Computed values

PET-OMat-S (machine-learned potential) predicts that delafossite copper indium oxide [R-3m] (+1% biaxial (10-10) strain at constant perpendicular cell length) has a strain energy per atom of 2.760 meV per atom and a mean in-plane stress σ∥ (positive = tensile) of 3.047 GPa. PBE+D3(BJ) predicts that WMoS2Se2 [P-6m2] (-3% biaxial strain in the (0001) plane) has a strain energy per atom of 29.37 meV per atom and a mean in-plane stress σ∥ (positive = tensile) of -8.776 GPa.